r2SCAN meta-GGA run on amorphous In-Ga-Zn oxide (In:Ga:Zn = 3:2:1), In atom (bonded to 6 O; 2.64 Å from the defect) at interstitial H (charge +1; as a hydroxyl; nearest metals Ga at 2.5 Å, In at 2.6 Å, In at 2.8 Å, In at 3.1 Å and In at 3.3 Å) (remark: not checked against measurements; a learned potential made the glass; without the cell's charged background, about 0.2 eV higher per unit of positive charge; with the core hole its sign may differ) finished: initial-state In 1s binding-energy shift (relative to its element's mean in the defect-free film) = 0.04 eV, initial-state In 1s binding-energy shift (relative to the same atom without the defect) = 0.34 eV
r²SCAN ΔSCF on r²SCAN+rVV10 geometries run on bare GaAs(110), F atom (in F3S, which has no bond to the surface; bonded to S; F-S 1.53 Å) of reacted SF6 (split into F3S (with no bond to the surface) and 3 × F (on Ga)), coverage 0.74 per nm² (remark: not checked against measurements; other products may be lower; less sure, as electrons probably drifted into a level that the hole pulls down; a charge-transfer final state, so the main line may lie higher) finished: core-level F 1s binding-energy shift (relative to F bonded to S in gaseous SF6) = -1.47 eV, final-state (screening) part of the F 1s shift (relative to F bonded to S in gaseous SF6) = -2.80 eV
r²SCAN+rVV10 on rescaled rev-vdW-DF2 geometries run on outdiffusion of atomic carbon at the silicon/titanium-terminated TiSi(210) surface, axes b < c < a, 1.0 C atoms/nm², from its most stable site up to 2.15 Å deep to that on the surface (remark: not checked against measurements; a host atom moved far off its site) finished: overall barrier (without zero-point energy) = 0.88 eV
HSE06 hybrid DFT run on vacancy on the Ga site near the interface of HfO2 and GaN (0001), 0.9 Å into the GaN from interface 1, the Ga face, (0001), of GaN against HfO2, at a site bonded to 3 N + 1 O, Fermi level at the VBM of GaN, against α-Ga (remark: one site in one model; the defect moves or rebonds away from this site; includes a wider rearrangement of the stack; a hybrid's energy for a metal is a doubtful reference; not checked against measurements) finished: formation energy (charge +2) = 2.48 eV
r²SCAN+rVV10 run on isolated (100)-oriented AlN film with 6 cation layers, taken from the body-centred tetragonal P42/mnm structure, indexed with a = 5.3 Å, b = 5.3 Å, c = 3.1 Å, (2×1) slab, each surface with 2 adsorbed H2O per 33 Å² (remark: not checked against measurements; sensitive to the arrangement of H; the k-mesh can miss a band edge) finished: electron affinity (from the bulk band edge, mean of both faces) = 2.09 eV
ωB97M-V/SMD//B3LYP-D4 run on fourth transition state in the aqueous cleavage of the Si-O bond of Si(NH2)(OH)2-OSiH3 (a cluster model of silicon oxynitride) by two HF, 3 further explicit waters, etchant at 1 mol/L, its parts already together, associative path; at this point: Si-O breaks finished: Si-O Wiberg bond order (bond to the leaving group) = 0.13, intrinsic atomic orbital charge on the central Si = 1.93 e, intrinsic atomic orbital charge on the leaving O = -0.89 e
rev-vdW-DF2 run on O on Te's site beside O on Te's site in the same plane in free-standing monolayer 2H-MoTe2 (remark: not checked against measurements) finished: formation energy when neutral (from O2 gas and solid Te) = -3.77 eV
rev-vdW-DF2 run on Ag in place of one Mo atom 1.2 Å below the Si-terminated hexagonal MoSi2(10-11) surface, Ag relaxes off the site finished: height of Ag above the clean surface's top atoms = 0.03 Å, displacement of Ag from the lattice site = 1.33 Å, distance from Ag to the nearest Si = 2.50 Å, Bader charge of Ag = -0.16 e, largest displacement of a host atom = 0.22 Å
LAK with a full core hole on r²SCAN geometries run on amorphous In-Ga-O with In:Ga = 1:5, O atom (of a hydroxyl; neighbours Ga at 1.87 Å (which has 4 O), Ga at 2.06 Å (5 O); H at 0.972 Å; 0.97 Å from the defect) at interstitial H (charge +1; as a hydroxyl; nearest metals Ga at 2.4 Å, Ga at 2.5 Å, Ga at 2.6 Å, Ga at 2.8 Å and Ga at 3.1 Å) (remark: such values missed their lab check; a learned potential made the glass; includes a lasting rearrangement of the glass) finished: shift of the onset of the O K-edge absorption (relative to the same atom without the defect) = 1.88 eV, shift of the centroid of the O K-edge absorption (relative to the same atom without the defect) = 0.89 eV
ωB97M-V//ωB97X-D3(BJ) run on the gas-phase oxidative addition Rh(EtCp)(CO) + HF → RhH(EtCp)F(CO) (remark: this method missed its lab check on transition metals' reaction enthalpies) finished: reaction enthalpy at 298 K = -76.4 kJ/mol, Gibbs energy of reaction at 100 °C and 1 bar = -20.6 kJ/mol, Gibbs energy of reaction at 200 °C and 1 bar = -5.2 kJ/mol, Gibbs energy of reaction at 300 °C and 1 bar = 10.2 kJ/mol, Gibbs energy of reaction at 400 °C and 1 bar = 25.6 kJ/mol
LAK on r²SCAN geometries run on amorphous In-Zn-O with In:Zn = 1:2, O atom (bonded to 1 In and 3 Zn; 1.90 Å from the defect) at interstitial H (charge -1; as a hydroxyl; nearest metals Zn at 2.4 Å, Zn at 2.5 Å, Zn at 2.5 Å, Zn at 2.5 Å and In at 3.1 Å) (remark: such values missed their lab check; a learned potential made the glass; it may ionize in a larger cell; metals trap two of the electrons, and in HSE06 such forms are almost never as stable as charge +1; includes a lasting rearrangement of the glass) finished: quadrupole coupling C_Q of ¹⁷O = 3.18 MHz
r2SCAN meta-GGA run on amorphous oxide with a metal composition of In:Ga:Zn = 10:1:1, O atom (bonded to 3 In and 1 Zn; to 3 In without the defect; 2.49 Å from the defect) at an O vacancy with one H 2.7 Å away (charge -1; as H on metal; the missing O was bonded to 3 In; the metals nearest to the vacant site are Ga at 1.6 Å, In at 2.1 Å, In at 2.1 Å, In at 2.2 Å and In at 3.9 Å) (remark: such values missed their lab check; a learned potential made the glass; it may ionize in a larger cell; metals trap two of the electrons, and in HSE06 such forms are almost never as stable as charge +1; the sign means little, as η is near 1) finished: quadrupole coupling C_Q of ¹⁷O = 2.15 MHz, field-gradient asymmetry η = 0.93
r2SCAN meta-GGA run on amorphous Ni60Nb40 with one Ni atom replaced by Re, mean of the per-site values (remark: not checked against measurements; a learned potential made the glass; only 2 sites gave a value; sites were chosen for an easy hop of the host's atom) finished: binding energy to a neighbouring Ni vacancy (positive if they attract) = 0.08 eV, barrier to hop into a neighbouring Ni vacancy = 0.29 eV
r2SCAN meta-GGA run on polar o-Hf0.5Zr0.5O2 with 6.25% of the cations replaced by Sr and 3.12% of the O sites left vacant as compensation, biaxially strained (0%) (001) film, single Hf15Zr15Sr2O62 SQS, coherent polarization reversal by exchange of the polar and nonpolar spacer layers (remark: the same calculation in r2SCAN+rVV10 missed its lab check; real films switch at far lower fields) finished: intrinsic coercive field from the path's steepest slope (forward) = 6.6 MV/cm, intrinsic coercive field from the path's steepest slope (backward) = 3.6 MV/cm
DD-PBE0 on HSE06 geometries run on wurtzite ZnO in No. 186, Pd_{Zn}, charge -1, spin 1/2, about Cs symmetry, nucleus: O with 3 Zn at 1.90 to 1.95 Å and 1 Pd at 2.11 Å, 2.11 Å from the atom with the most spin, mean of 2 alike finished: isotropic ¹⁷O hyperfine coupling a = -8.96 MHz, axial ¹⁷O hyperfine coupling b (A∥ = a + 2b) = -9.30 MHz, quadrupole coupling eQVzz/h of ¹⁷O = 1.19 MHz, net spin on the atom (in its Voronoi cell) = 0.049 electrons
DD-PBE0 on HSE06 geometries run on zincblende GaP, v_{Ga}–N_{P} complex, charge -1, spin 1, about C3v symmetry, nucleus: P with 4 Ga at 2.36 to 2.37 Å, 3.92 Å from the atom with the most spin, mean of 3 alike (remark: the isotropic part lacks core polarization) finished: isotropic ³¹P hyperfine coupling a = 10.0 MHz, axial ³¹P hyperfine coupling b (A∥ = a + 2b) = 6.59 MHz
r2SCAN meta-GGA run on amorphous Ga-Zn-O with Ga:Zn = 1:1, Ga atom (with a share of the trapped electrons; neighbours O at 1.87, 1.88 and 1.95 Å; nearest metal Zn at 2.39 Å; 1.68 Å from the defect) at an O vacancy (charge 0; the missing O was bonded to 2 Ga and 1 Zn; nearest metals Ga at 1.7 Å, Zn at 1.9 Å, Ga at 2.9 Å, Ga at 3.0 Å and Ga at 3.6 Å) (remark: not checked against measurements; a learned potential made the glass; includes a lasting rearrangement of the glass; with the core hole its sign may differ) finished: initial-state Ga 1s binding-energy shift (relative to its element's mean in the defect-free film) = -0.01 eV, initial-state Ga 1s binding-energy shift (relative to the same atom without the defect) = -0.06 eV
HSE06 hybrid DFT run on h-BN, Mg_{B}–B_{N} complex, at the measured lattice, charge +2, spin 1/2, about Cs symmetry, nucleus: B with 3 N at 1.44 to 1.47 Å, 2.66 Å from the atom with the most spin, mean of 2 alike (remark: in a test radical the isotropic part was over 25% off the all-electron value) finished: principal ¹¹B hyperfine value (smallest in size) = 4.26 MHz, principal ¹¹B hyperfine value (middle in size) = 4.80 MHz, principal ¹¹B hyperfine value (largest in size) = 7.29 MHz, core-polarization part of the isotropic ¹¹B hyperfine coupling = -0.12 MHz
HSE06 ΔSCF on HSE06+D3(BJ) geometries run on a-HfO2/ML-WS2, Hf atom (bonded to 5 O at 2.07 to 2.17 Å and 1 Hf at 3.42 Å; 1.9 Å from the defect's centre; 5.0 Å into the amorphous HfO2 from the interface) at an O vacancy (charge 0; 3.2 Å into the amorphous HfO2 from the interface) in a stack (remark: atoms' shifts narrowly missed their lab check; one small model of the interface; the frozen core made Hf's shifts 21% too large in test molecules) finished: core-level Hf 4f binding-energy shift (relative to the same atom without the defect) = -0.49 eV
optB88-vdW on rev-vdW-DF2 geometries run on pristine (0001) facet of Re, ordered monolayer of the phosphonic acid C12H27O3P (R-PO(OH)2 → RPO3H* + ½ H2, R = dodecyl), surface density 3.81 molecules per nm², 1 in each cell (remark: not checked against measurements; noisy by about 0.05 eV) finished: work function of the uncoated surface = 5.26 eV
HSE06 + transition-state theory with r²SCAN prefactors run on interstitial H in amorphous In-Sn-Zn oxide (In:Sn:Zn = 3:1:2), 145-atom sample no. 6 (remark: a learned potential made the glass; the activation energy is too high, to judge by measurements on In-Ga-Zn oxides) finished: log10 of the defect's diffusivity in cm²/s (charge +1, at 100 °C) = -16.3, log10 of the defect's diffusivity in cm²/s (charge +1, at 200 °C) = -13.1, log10 of the defect's diffusivity in cm²/s (charge +1, at 300 °C) = -11.1, log10 of the defect's diffusivity in cm²/s (charge +1, at 400 °C) = -9.6
ωB97X-D3(BJ) run on reactant complex of the gas-phase protolysis Ti(N(CH3)2)3Cp + CH3OH → Ti(N(CH3)2)2(CH3O)Cp + HN(CH3)2, spin-zero state finished: entropy at 298 K and 1 bar relative to the separated reactants = -165.5 J/(mol K), total Hirshfeld charge on the first reactant's atoms = 0.07 e
r²SCAN+rVV10 run on a-InGaZnO4, reaction Zn-O + H2 → Zn-H + H-O of one molecule with one Zn-O bond, one typical scissile bond of 1.99 Å, first coordination shell of the attacked Zn: 4 O, of the leaving O: 3 Zn, 1 In at 107°, 108° and 126° from the bond (remark: not checked against measurements; a learned potential made the glass; the search is unsure in glasses with a metal) finished: energy of the molecule beside the bond before it reacts (relative to the free gas and the empty glass) = 0.75 eV
binary-encounter-Bethe (BEB) theory on G0W0 levels//ωB97X-D3(BJ) run on gaseous Mn(CF3)(CO)4, name: tetracarbonyl(trifluoromethyl)manganese (remark: not checked against measurements) finished: electron-impact ionization rate coefficient (Maxwellian electrons, kT = 2 eV) = 3.1e-16 m³/s, electron-impact ionization rate coefficient (Maxwellian electrons, kT = 3 eV) = 2.4e-15 m³/s, electron-impact ionization rate coefficient (Maxwellian electrons, kT = 5 eV) = 1.7e-14 m³/s, electron-impact ionization rate coefficient (Maxwellian electrons, kT = 10 eV) = 1e-13 m³/s
r2SCAN meta-GGA run on amorphous Ga2O3, O atom (neighbours Ga at 1.81 Å (which has 4 O), Ga at 1.85 Å (5 O), Ga at 1.96 Å (3 O); 2.5 Å from the defect) at an O vacancy (charge 0; the missing O was bonded to 2 Ga; nearest metals Ga at 1.4 Å, Ga at 1.6 Å, Ga at 2.7 Å, Ga at 3.6 Å and Ga at 3.6 Å) (remark: such values missed their lab check; a learned potential made the glass) finished: quadrupole coupling C_Q of ¹⁷O = 6.78 MHz, field-gradient asymmetry η = 0.37
PBEsol on HSE06 geometries run on m-ZrO2, Ag_{Zr}, charge 0, spin 1/2, about C1 symmetry, nucleus: Zr with 7 O at 2.08 to 2.18 Å, 2.08 Å from the atom with the most spin (remark: a lower, rearranged state exists; the isotropic part is numerically unsure by about 3 MHz; the isotropic part lacks core polarization) finished: isotropic ⁹¹Zr hyperfine coupling a = 11.5 MHz
HSE06 hybrid DFT run on ZnTe in No. 216, Sb_{Zn}, total magnetic moment 0 μB for q = +1 and 1 μB for q = 0 (remark: one vibration describes it poorly; from an extrapolated curve; such barriers missed their lab check, and real ones can be far lower) finished: classical capture barrier from the configuration-coordinate curves (electron capture at charge +1) = 0.01 eV
TASK run on gallium on the hafnium site near the interface of a-HfO2 on a-In3GaZn2O8, site in the amorphous HfO2 film, 2.0 Å off interface 2, CN = 7 (O) (remark: one site in one model; a metastable level in HSE06; involves a charge at which the stack's own anions bond to each other; the same calculation in HSE06 missed its lab check) finished: transition level above valence band of amorphous In3GaZn2O8 (+1/0) = 0.60 eV
r²SCAN+rVV10 run on antipolar orthorhombic (Pbca) HfO2 with La on 12.5% of the cation sites and compensating vacancies on 3.12% of the O sites, with the dopants filling adjacent cation planes in turn, normal to the polar phase's a axis, Hf28La4O62 cell at its equilibrium lattice parameters finished: mean Bader charge of La = 2.15 e, mean Bader charge of Hf = 2.72 e, mean Bader charge of O = -1.37 e
LAK on r²SCAN geometries run on amorphous Ga-Zn-O with Ga:Zn = 1:5, Zn atom (bonded to 4 O; 2.43 Å from the defect) at interstitial H (charge -1; as a hydroxyl; nearest metals Zn at 2.4 Å, Zn at 2.6 Å, Zn at 2.7 Å, Zn at 2.7 Å and Zn at 2.7 Å) (remark: such values missed their lab check; a learned potential made the glass; metals trap two of the electrons, and in HSE06 such forms are almost never as stable as charge +1; includes a lasting rearrangement of the glass) finished: quadrupole coupling C_Q of ⁶⁷Zn = -19.0 MHz
r²SCAN-D4//ωB97X-D3(BJ) run on gas-phase oxidative addition Ir(EtCp) + SiHCl3 → IrH(SiCl3)(EtCp) (remark: the same calculation in ωB97M-V missed its lab check on transition metals' reaction enthalpies; strong spin-orbit coupling is left out; an atom bridges the metal and another atom in the product) finished: reaction enthalpy at 298 K = -363.2 kJ/mol
DFT (PBEsol) run on polar orthorhombic (Pca21) ZrO2 with uncompensated vacancies on 3.12% of the O sites, (001) film at +2% biaxial strain, Zr32O62 cell, uniform polarization reversal with the polar and spacer layers swapping roles (remark: not checked against measurements; an electronic state is unsure) finished: energy of the reversed state relative to the start, with the dopants left in place = 16.8 meV per formula unit, spontaneous polarization (half the charge switched along c) = 48.6 μC/cm²